First-principles data

Crystal  System  Method  Remark  Result
SiOCH, modeled as methylated amorphous SiO2 with 2.8 Si-CH3 and 1.4 OH per nm²  reaction OH* + Hthd → thd* + H2O (Hthd = 2,2,6,6-tetramethyl-3,5-heptanedione (enol)), supercell area 1.45 nm², p_gas = 10 Pa  transition-state theory on optB88-vdW//r2SCAN+rVV10  r2SCAN+rVV10 missed its lab check on sticking probabilities; a higher saddle may lie on the way; one patch of a glass that a learned potential made; the slab may have a lower form  log10 of the net rate per site in s⁻¹, ignoring competing reactions (150 °C) -12.1; log10 of the net rate per site in s⁻¹, ignoring competing reactions (250 °C) -10.0; log10 of the net rate per site in s⁻¹, ignoring competing reactions (350 °C) -8.9; log10 of the net rate per site in s⁻¹, ignoring competing reactions (450 °C) -8.1
bare tungsten(110)  reaction C4H10N* → C4H9N + H* at a full inhibitor layer of butylamine (bound by BuNH2 → C4H10N* + ½ H2; 6.1 per nm²), slab cell with a surface area of 1.48 nm²  transition-state theory on r2SCAN+rVV10  this method missed its lab check on layers' densities and losses; the loss may only thin the layer  log10 of the net rate per site in s⁻¹, ignoring competing reactions (150 °C) 1.1; log10 of the net rate per site in s⁻¹, ignoring competing reactions (250 °C) 4.5; log10 of the net rate per site in s⁻¹, ignoring competing reactions (350 °C) 6.3; log10 of the net rate per site in s⁻¹, ignoring competing reactions (450 °C) 7.4
amorphous Si3N4 surface with 4.3 NH2 nm⁻² and 4.3 NH nm⁻²  reaction [C4H7O2]* + Ru(tmm)(CO)3 → [C4H7O2]Ru(tmm)(CO)2* + CO (Ru(tmm)(CO)3 = tricarbonyl(trimethylenemethane)ruthenium) at a full inhibitor layer of butanoic acid (bound by nPrCOOH + NH2* → C4H7O2* + NH3; 4.3 per nm²), supercell area 1.16 nm², p_gas = 10 Pa  transition-state theory on rev-vdW-DF2//r2SCAN+rVV10  not checked against measurements; its edge-sharing tetrahedra may be unusually reactive; one patch of a glass that a learned potential made; the slab has a lower form; with estimated vibrations  log10 of the net rate per site in s⁻¹, ignoring competing reactions (150 °C) -23.4; log10 of the net rate per site in s⁻¹, ignoring competing reactions (250 °C) -19.0; log10 of the net rate per site in s⁻¹, ignoring competing reactions (350 °C) -16.0
a-Al2O3 with an OH site density of 7.2 sites/nm²  reaction C10H23OSi* + H* → C10H24OSi at a full inhibitor layer of (dimethylamino)dimethyl(octyl)silane (bound by SiMe2(nOct)(NMe2) + H* → SiC10H23* + C2H7N; 2.7 per nm²), slab cell with a surface area of 1.11 nm²  transition-state theory on HSE06-D3(BJ)//r2SCAN+rVV10  r2SCAN+rVV10 missed its lab check on layers' densities and losses; crowded by its periodic images; one patch of a glass that a learned potential made; the loss may only thin the layer; the slab has a lower form  log10 of the net rate per site in s⁻¹, ignoring competing reactions (150 °C) -2.2; log10 of the net rate per site in s⁻¹, ignoring competing reactions (250 °C) 2.3; log10 of the net rate per site in s⁻¹, ignoring competing reactions (350 °C) 5.3; log10 of the net rate per site in s⁻¹, ignoring competing reactions (450 °C) 7.4
bare copper(111)  reaction HfCp(NMe2)3 → Hf(C5H5)(NMe2)2* + NMe2* (HfCp(NMe2)3 = (cyclopentadienyl)tris(dimethylamido)hafnium) at a full inhibitor layer of hexafluoroacetylacetone (enol) (bound by Hhfac → C5HO2F6* + ½ H2; 2.7 per nm²), supercell area 1.48 nm², p_gas = 10 Pa  transition-state theory on rev-vdW-DF2//r2SCAN+rVV10  not checked against measurements; from a constrained structure, not a true saddle; the final products' energy is unknown; the inhibitors move aside, over an unknown barrier; with estimated vibrations  log10 of the net rate per site in s⁻¹, ignoring competing reactions (150 °C) -34.6; log10 of the net rate per site in s⁻¹, ignoring competing reactions (250 °C) -29.1; log10 of the net rate per site in s⁻¹, ignoring competing reactions (350 °C) -25.3
amorphous HfO2 with 6.7 OH per nm²  reaction [C4H7O2]* + HfCp(NMe2)3 → NMe2* + [C4H7O2]Hf(C5H5)(NMe2)2* (HfCp(NMe2)3 = (cyclopentadienyl)tris(dimethylamido)hafnium) at a full inhibitor layer of butanoic acid (bound by nPrCOOH + OH* → C4H7O2* + H2O; 5.0 per nm²), 1.19 nm² cell, gas at 10 Pa  transition-state theory on rev-vdW-DF2//r2SCAN+rVV10  not checked against measurements; from a constrained structure, not a true saddle; one patch of a glass that a learned potential made; the final products' energy is unknown; with estimated vibrations  log10 of the net rate per site in s⁻¹, ignoring competing reactions (150 °C) -51.5; log10 of the net rate per site in s⁻¹, ignoring competing reactions (250 °C) -43.0; log10 of the net rate per site in s⁻¹, ignoring competing reactions (350 °C) -37.2
bare ruthenium(0001)  reaction Hf(NEtMe)4 → Hf(NEtMe)3* + NEtMe* (Hf(NEtMe)4 = tetrakis(ethylmethylamido)hafnium) at a full inhibitor layer of aniline (bound by aniline → C6H6N* + ½ H2; 1.9 per nm²), supercell area 1.57 nm², p_gas = 10 Pa  transition-state theory on rev-vdW-DF2//r2SCAN+rVV10  not checked against measurements; the product can fall back, so it assumes a further step that takes 1 s; with estimated vibrations  log10 of the net rate per site in s⁻¹, ignoring competing reactions (150 °C) -15.0; log10 of the net rate per site in s⁻¹, ignoring competing reactions (250 °C) -13.4; log10 of the net rate per site in s⁻¹, ignoring competing reactions (350 °C) -13.1
clean TiN(100) surface  reaction C2H3O2* + H2O → AcOH + OH* at a full inhibitor layer of acetic acid (bound by AcOH → C2H3O2* + ½ H2; 5.6 per nm²), supercell area 1.78 nm², p_gas = 10 Pa  transition-state theory on rev-vdW-DF2//r2SCAN+rVV10  r2SCAN+rVV10 missed its lab check on layers' densities and losses; a higher saddle may lie on the way; the saddle may be that of another motion; the top comes before the co-reactant splits  log10 of the net rate per site in s⁻¹, ignoring competing reactions (150 °C) -10.4; log10 of the net rate per site in s⁻¹, ignoring competing reactions (250 °C) -7.3; log10 of the net rate per site in s⁻¹, ignoring competing reactions (350 °C) -5.3; log10 of the net rate per site in s⁻¹, ignoring competing reactions (450 °C) -4.1